First-principles data

Q: What does r2SCAN meta-GGA give for a Hf atom occupying an In lattice site neighboring an O self-interstitial in bixbyite In2O3 (energetically preferred configuration in each charge state) (remark: the pair may not be bound; one charge would lose its carrier to a band; not checked against measurements)?
A: The double donor level (+/2+) above E_v is -0.33 eV, the pressure coefficient of the (+2/+1) charge transition level with respect to the valence band edge is -15 meV/GPa and the d[E_C − ε(+2/+1)]/dP is 49 meV/GPa.

Task: estimate the DD-RSH-CAM result for a Pd atom occupying a Sc lattice site in monoclinic ordered Sc0.125Al0.875N (Cm, monoclinic) (ordered phase of the alloy) (remark: less sure for a partly filled d or f shell).
Answer: double donor level (+/2+) above E_v 0.87 eV, double donor level (+/2+) below E_c 5.13 eV, donor level (0/+) above E_v 1.67 eV, donor level (0/+) below E_c 4.34 eV, acceptor level (−/0) above E_v 3.17 eV and acceptor level (−/0) below E_c 2.83 eV

Task: estimate the HSE06 hybrid DFT result for Cr adatom on a freestanding 1T-phase SnS2 monolayer (remark: the adatom has sunk in, nearly as a split interstitial; such values missed their lab check).
Answer: donor level (0/+) above E_v 1.34 eV, donor level (0/+) below E_c 1.18 eV and vacuum-aligned ε(+1/0) -6.10 eV

Q: What does r2SCAN meta-GGA give for an As atom occupying an O lattice site in α-Al2O3 (R-3c, rhombohedral) (M_tot = 0 μ_B at q = +1, M_tot = 1 μ_B at q = 0) (remark: this method missed its lab check)?
A: The donor level (0/+) above E_v is 2.91 eV and the donor level (0/+) below E_c is 4.24 eV.

Q: What does HISS give for a Sb atom occupying a Hf lattice site in ordered Hf0.5Zr0.5O2 (Pc, monoclinic) (M_tot = 1 μ_B at q = -4, M_tot = 0 μ_B at q = -5) (remark: one charge is never the lowest (negative U); the same atoms are lower as another defect; an unsure charge correction; this method missed its lab check)?
A: The transition level (5−/4−) above E_v is 5.48 eV and the transition level (5−/4−) below E_c is 1.01 eV.

Q: What does G0W0@r2SCAN + r2SCAN relaxation energies give for O on P's site in InAl3P4 (P-43m) (an ordered alloy) (remark: the host's gap may be too narrow; not converged with the cell's size; not checked against measurements)?
A: The transition level (−/+) above E_v is 1.61 eV.

Task: estimate the r2SCAN+rVV10 result for Ga on In's site beside a vacancy of Se in free-standing monolayer InSe (remark: such values missed their lab check).
Answer: double donor level (+/2+) above E_v -0.17 eV, double donor level (+/2+) below E_c 2.24 eV, vacuum-aligned ε(+2/+1) -6.44 eV, donor level (0/+) above E_v 0.25 eV, donor level (0/+) below E_c 1.82 eV and vacuum-aligned ε(+1/0) -6.02 eV

Task: estimate the DD-r2SCAN result for a Sn atom occupying a Ga lattice site neighboring a Zn atom occupying a Ga lattice site in monoclinic Ga2O3 (energetically preferred configuration in each charge state) (remark: its two charges lie on unlike sites or axes; not checked against measurements).
Answer: donor level (0/+) above E_v 1.31 eV, pressure coefficient of the (+1/0) charge transition level with respect to the valence band edge -1 meV/GPa and d[E_C − ε(+1/0)]/dP 46 meV/GPa

Q: What does r2SCAN with HSE06 band edges give for an Y atom occupying a Te lattice site in α-TeO2 (remark: less sure for a partly filled d or f shell; the host's gap may be too narrow; the carriers probably lie mostly on the host's atoms; this method missed its lab check)?
A: The double donor level (+/2+) above E_v is 0.81 eV, the double donor level (+/2+) below E_c is 3.36 eV, the transition level (−/+) above E_v is 0.99 eV and the transition level (−/+) below E_c is 3.17 eV.

Q: What does r2SCAN with HSE06 band edges give for a Cd atom occupying an Al lattice site in monoclinic Al7BN8 (Cm, monoclinic) (ordered compound, not a random alloy, Wyckoff site 4b, 4 × N at d_avg = 1.90 Å) (remark: an unsure finite-size correction; the host's gap may be too narrow; this method missed its lab check)?
A: The triple donor level (2+/3+) above E_v is 0.33 eV and the triple donor level (2+/3+) below E_c is 4.75 eV.

Task: estimate the HSE06 hybrid DFT result for Pd on Ga's site in luzonite Ga3AlAs4 (P-43m) (an ordered alloy) (remark: less sure for a partly filled d or f shell).
Answer: donor level (0/+) above E_v 0.24 eV, donor level (0/+) below E_c 1.44 eV, acceptor level (−/0) above E_v 0.64 eV, acceptor level (−/0) below E_c 1.03 eV, double acceptor level (2−/−) above E_v 1.14 eV and double acceptor level (2−/−) below E_c 0.53 eV

Q: What does HSE06 hybrid DFT give for Pt on Y's site in rhombohedral YOF (R-3m) (remark: spin-orbit coupling matters here, and is left out; less sure for a partly filled d or f shell; the host's gap may be too narrow)?
A: The double donor level (+/2+) above E_v is 1.31 eV, the double donor level (+/2+) below E_c is 5.33 eV, the donor level (0/+) above E_v is 1.58 eV, the donor level (0/+) below E_c is 5.06 eV, the acceptor level (−/0) above E_v is 1.97 eV and the acceptor level (−/0) below E_c is 4.67 eV.

Q: What does HSE06 hybrid DFT give for a S atom occupying an O lattice site in monoclinic ZrO2 (Wyckoff position 4e, coordinated by 3 Zr and 1 O at an average distance of 2.21 Å) (remark: an unsure finite-size correction; the host's gap may be too narrow)?
A: The transition level (4+/6+) above E_v is 1.26 eV.

Task: estimate the r2SCAN+rVV10 with HSE06 band edges result for a Bi atom occupying a Mo lattice site in 3R-MoS2 (R3m, rhombohedral) (remark: spin-orbit coupling matters here, and is left out; a charge may not be stable; this method missed its lab check).
Answer: double acceptor level (2−/−) above E_v 1.19 eV and double acceptor level (2−/−) below E_c 0.24 eV

Q: What does r2SCAN with HSE06 band edges give for Ag on Li's site in ferroelectric LiTaO3 (R3c) (remark: less sure for a partly filled d or f shell; a charge may not be stable; the host's gap is unsure)?
A: The transition level (3+/4+) above E_v is 0.99 eV, the transition level (3+/4+) below E_c is 4.45 eV, the triple donor level (2+/3+) above E_v is 1.16 eV, the triple donor level (2+/3+) below E_c is 4.28 eV, the double donor level (+/2+) above E_v is 1.77 eV and the double donor level (+/2+) below E_c is 3.67 eV.

Q: What does HSE06 hybrid DFT give for Sr on Al's site in GaAl7N8 (Cm) (an ordered alloy, on the 2a site with 4 N neighbours at a mean 1.90 Å) (remark: a charge may not be stable; a lower state may be missing; the host's gap may be too narrow; not checked against measurements)?
A: The double donor level (+/2+) above E_v is 0.06 eV and the double donor level (+/2+) below E_c is 5.17 eV.

Q: What does r2SCAN meta-GGA give for Cd on Sn's site in rutile SnO2 (P42/mnm) (in its lowest form at each charge) (remark: not checked against measurements)?
A: The double acceptor level (2−/−) above E_v is 0.83 eV, the pressure coefficient of the (-1/-2) charge transition level with respect to the valence band edge is 24 meV/GPa and the d[E_C − ε(-1/-2)]/dP is 29 meV/GPa.

Task: estimate the DD-RSH-CAM result for a Pd atom occupying a Sc lattice site in cubic Sc2O3 (Ia-3, cubic) (substitutional site 8a, coordination number 6 with O ligands, mean bond length at the site 2.12 Å) (remark: less sure for a partly filled d or f shell; a charge may not be stable; the host's gap may be too wide).
Answer: donor level (0/+) above E_v 2.92 eV, donor level (0/+) below E_c 4.36 eV, acceptor level (−/0) above E_v 3.09 eV and acceptor level (−/0) below E_c 4.18 eV

Q: What does DD-RSH-CAM give for the F interstitial in cubic Dy2O3 (Ia-3, cubic) (remark: a lower state may be missing; a charge may not be stable; the carriers may be the host's own; the host's gap may be too wide; this method missed its lab check; 4f levels left out)?
A: The donor level (0/+) above E_v is 1.49 eV and the donor level (0/+) below E_c is 5.24 eV.

Task: estimate the HSE06 hybrid DFT result for a F atom occupying an O lattice site neighboring a vacant O site in quartz (SiO2) (P3_221, trigonal) (spin magnetic moments of 1 and 0 μB in charge states +2 and +1, respectively, metastable in charge state +1) (remark: one charge is never the lowest (negative U); the pair isn't bound at some charges).
Answer: double donor level (+/2+) above E_v 2.41 eV and double donor level (+/2+) below E_c 5.42 eV

Q: What does DD-RSH-CAM give for a Re atom occupying a Be lattice site in alpha-BeO (remark: spin-orbit coupling matters here, and is left out; less sure for a partly filled d or f shell; the carriers may be the host's own; a charge may not be stable; the host's gap may be too wide)?
A: The transition level (3+/4+) above E_v is 1.19 eV and the transition level (3+/4+) below E_c is 10.47 eV.

Q: What does DD-RSH-CAM give for interstitial Ag in tetragonal BaTiO3 (P4mm) (remark: the perfect host is probably unstable at 0 K; a lower state may be missing; less sure for a partly filled d or f shell; this method missed its lab check)?
A: The triple donor level (2+/3+) above E_v is 1.69 eV, the triple donor level (2+/3+) below E_c is 2.62 eV, the double donor level (+/2+) above E_v is 2.34 eV and the double donor level (+/2+) below E_c is 1.97 eV.

Q: What does DD-r2SCAN give for a Co atom occupying a Ge lattice site in rutile GeO2 (M_tot = 1 μ_B at q = 0, M_tot = 0 μ_B at q = -1) (remark: a lower electronic state was found)?
A: The acceptor level (−/0) above E_v is 1.54 eV and the acceptor level (−/0) below E_c is 3.46 eV.

Task: estimate the HSE06 hybrid DFT result for a Ga atom occupying a Ti lattice site in rutile TiO2 (P4_2/mnm, tetragonal) (remark: the host's gap is unsure; not checked against measurements).
Answer: transition level (−/+) above E_v 0.56 eV